Calculated properties

CaGaI3 (C2/m) | HSEsol | theoretical direct band gap: 3.638 eV
Ir4P5N3 (P1) | PBEsol | formation energy: -0.28 eV/atom
BaPd₅ (P6/mmm, hexagonal), point defect K_{Ba}, 1 out of 6 | r2SCAN | lattice parameter along the a axis: 5.529 Å | cell parameter along the c axis: 4.364 Å | average distance from the dopant site to its 18 nearest neighbors: 3.402 Å | volume change per atom: -0.604 %
BaSr₂Pd₂ (Cmc2₁, orthorhombic) | PBEsol | softest optical mode frequency at q = 0 (negative if unstable): 34.26 1/cm
TlCdAsBr6 (P312) | PBEsol | electron effective mass m*: 1.28 mₑ
MgLa2Co2 (P4/mbm), Rh substituting for Co, 1 in 12 | r2SCAN | lattice parameter along the a axis: 7.747 Å | cell parameter along the c axis: 3.991 Å | d_avg (doped site to nearest atom): 2.560 Å | volume change per atom: 7.400 %
RuB2 (Pmmn), (100) surface, 14.3 Å film | PET-OMat-S (machine-learned potential) | surface energy σ: 2.38 J/m2
orthorhombic palladium monosilicide, point defect Cu_{Pd}, 1 out of 16 | HSE06 | near-Fermi-level density of states (DOS, window half-width ≈ 0.4 eV): 0.231 states/eV per atom